First-principles data

According to r2SCAN+rVV10, FeGa2Te5 (space group R-3m) has a largest atomic magnetic moment of 2.73 μB, a μ_0M_s of 0.00 T, a magnitude of the spin polarization at the Fermi level of 0.00 % and a FM stabilisation energy against the most favourable competing order of -54 meV per magnetic atom.
At the r2SCAN+rVV10 level, CoAl2S4 (space group P21/m) shows a largest atomic magnetic moment of 2.20 μB, a μ_0M_s of 0.00 T and a FM stabilisation energy against the most favourable competing order of -119.1 meV per magnetic atom.